Computed values

According to r2SCAN meta-GGA, V2CAs [P63/mmc] has a ρ$_{ph}$(300 K) along the best-conducting direction (r2SCAN) of 22.08 μΩ-cm, a ratio of the largest to the smallest principal resistivity calculated with r2SCAN of 1.58, a ρ$_{ph}$(77 K) from Ziman's formula with r2SCAN of 2.05 μΩ-cm, a phonon-limited (1/ρ)(dρ/dT) at T = 300 K from r2SCAN of 0.44 % per K, an electron transport lifetime τ$_{tr}$ at 300 K (Drude model, r2SCAN) of 10.0 fs and a ħω_p (r²SCAN) of 4.10 eV.

According to r2SCAN meta-GGA, hexagonal BeSiZr [P6$_{3}$/mmc] has a ρ$_{ph}$(300 K) along the best-conducting direction (r2SCAN) of 13.72 μΩ-cm, a ratio of the largest to the smallest principal resistivity calculated with r2SCAN of 1.09, a ρ$_{ph}$(77 K) from Ziman's formula with r2SCAN of 1.23 μΩ-cm, a phonon-limited TCR at 300 K of 0.436 % per K, an electron transport lifetime τ$_{tr}$ at 300 K (Drude model, r2SCAN) of 49.5 fs and a ħω_p (r²SCAN) of 2.61 eV.

At the r2SCAN meta-GGA level, NaNiSb2 [P-3m1] shows a ρ$_{ph}$(300 K) along the best-conducting direction (r2SCAN) of 13.61 μΩ-cm, a ratio of the largest to the smallest principal resistivity calculated with r2SCAN of 5.29, a ρ$_{ph}$(77 K) from Ziman's formula with r2SCAN of 3.64 μΩ-cm, a phonon-limited (1/ρ)(dρ/dT) at T = 300 K from r2SCAN of 0.35 % per K, an electron transport lifetime τ$_{tr}$ at 300 K (Drude model, r2SCAN) of 14.6 fs and a ħω_p (r²SCAN) of 4.23 eV.

According to r2SCAN meta-GGA, fluorite-type platinum dialuminide has a ρ$_{ph}$(300 K) along the best-conducting direction (r2SCAN) of 6.92 μΩ-cm, a ratio of the largest to the smallest principal resistivity calculated with r2SCAN of 1, a ρ$_{ph}$(77 K) from Ziman's formula with r2SCAN of 1.00 μΩ-cm, a phonon-limited (1/ρ)(dρ/dT) at T = 300 K from r2SCAN of 0.38 % per K, an electron transport lifetime τ$_{tr}$ at 300 K (Drude model, r2SCAN) of 10.6 fs and a ħω_p (r²SCAN) of 8.17 eV.

According to r2SCAN meta-GGA, CNb$_{2}$P MAX phase has a ρ$_{ph}$(300 K) along the best-conducting direction (r2SCAN) of 16.44 μΩ-cm.

At the r2SCAN meta-GGA level, hexagonal CLu$_{2}$Pb [P6$_{3}$/mmc] shows a ρ$_{ph}$(300 K) along the best-conducting direction (r2SCAN) of 27.17 μΩ-cm.

According to r2SCAN meta-GGA, HfZrAu [I4mm] has a ρ$_{ph}$(300 K) along the best-conducting direction (r2SCAN) of 25.95 μΩ-cm, a ratio of the largest to the smallest principal resistivity calculated with r2SCAN of 1.19, a ρ$_{ph}$(77 K) from Ziman's formula with r2SCAN of 5.86 μΩ-cm, a phonon-limited (1/ρ)(dρ/dT) at T = 300 K from r2SCAN of 0.34 % per K, an electron transport lifetime τ$_{tr}$ at 300 K (Drude model, r2SCAN) of 13.5 fs and a ħω_p (r²SCAN) of 3.64 eV.

At the r2SCAN meta-GGA level, rock-salt ZrC [Fm-3m] shows a ρ$_{ph}$(300 K) along the best-conducting direction (r2SCAN) of 18.17 μΩ-cm, a ratio of the largest to the smallest principal resistivity calculated with r2SCAN of 1, a ρ$_{ph}$(77 K) from Ziman's formula with r2SCAN of 0.92 μΩ-cm, a phonon-limited TCR at 300 K of 0.50 % per K, an electron transport lifetime τ$_{tr}$ at 300 K (Drude model, r2SCAN) of 25.9 fs and a ħω_p (r²SCAN) of 3.22 eV.

At the r2SCAN meta-GGA level, tetragonal OsSc$_{2}$ [I4/mmm] shows a ρ$_{ph}$(300 K) along the best-conducting direction (r2SCAN) of 9.41 μΩ-cm, a ratio of the largest to the smallest principal resistivity calculated with r2SCAN of 4.42, a ρ$_{ph}$(77 K) from Ziman's formula with r2SCAN of 3.22 μΩ-cm, a phonon-limited (1/ρ)(dρ/dT) at T = 300 K from r2SCAN of 0.366 % per K, an electron transport lifetime τ$_{tr}$ at 300 K (Drude model, r2SCAN) of 32.1 fs and a ħω_p (r²SCAN) of 2.80 eV.

At the r2SCAN meta-GGA level, SrPd2Ag3 [P6/mmm] shows a ρ$_{ph}$(300 K) along the best-conducting direction (r2SCAN) of 5.81 μΩ-cm, a ratio of the largest to the smallest principal resistivity calculated with r2SCAN of 1.31, a ρ$_{ph}$(77 K) from Ziman's formula with r2SCAN of 1.45 μΩ-cm, a phonon-limited (1/ρ)(dρ/dT) at T = 300 K from r2SCAN of 0.344 % per K, a Drude transport lifetime τ$_{tr}$ at T = 300 K of 25.0 fs and a ħω_p (r²SCAN) of 5.32 eV.

According to r2SCAN meta-GGA, CaGaN [P4/nmm] has a ρ$_{ph}$(300 K) along the best-conducting direction (r2SCAN) of 9.95 μΩ-cm, a ratio of the largest to the smallest principal resistivity calculated with r2SCAN of 8.94, a ρ$_{ph}$(77 K) from Ziman's formula with r2SCAN of 2.32 μΩ-cm, a phonon-limited TCR at 300 K of 0.377 % per K, an electron transport lifetime τ$_{tr}$ at 300 K (Drude model, r2SCAN) of 19.4 fs and a ħω_p (r²SCAN) of 4.22 eV.

According to r2SCAN meta-GGA, CsCl-type ScZn has a ρ$_{ph}$(300 K) along the best-conducting direction (r2SCAN) of 20.48 μΩ-cm.